r2SCAN on HSE06 geometries run on HfZrO4 (hafnium zirconate) in Pc, No. 7, complex formed by a La substitutional on Zr and the H interstitial, polar orthorhombic phase, Hf and Zr in alternate (001) planes, charge -1, spin 1/2, about C1 symmetry, nucleus: Zr with 7 O at 2.08 to 2.21 Å, 3.29 Å from the atom with the most spin (remark: hardly checked against measurements for such a metal; this charge is never the stable one; much of the isotropic part may be the PAW potential's error; the isotropic part is numerically unsure by about 3 MHz; the orbital term is left out, and may be large; the isotropic part lacks core polarization; in a test radical the isotropic part was over 25% off the all-electron value) finished: isotropic component of the ⁹¹Zr hyperfine tensor = 24.6 MHz
DD-PBE0 on HSE06 geometries run on monoclinic ZrO2 in P21/c, Cl on O's site next to Hf on Zr's site, charge 0, spin 1/2, on the O site with 3 Zr at a mean 2.09 Å, about C1 symmetry, nucleus: Zr with 7 O at 2.06 to 2.29 Å, 3.12 Å from the atom with the most spin (remark: hardly checked against measurements for such a metal; much of the isotropic part may be the PAW potential's error; the isotropic part is numerically unsure by about 3 MHz; the orbital term is left out, and may be large; the isotropic part lacks core polarization) finished: isotropic component of the ⁹¹Zr hyperfine tensor = 34.2 MHz